Q: What does r2SCAN+rVV10 give for Ga2GeS4 in P2?
A: The calculated electronic band gap is 1.23 eV.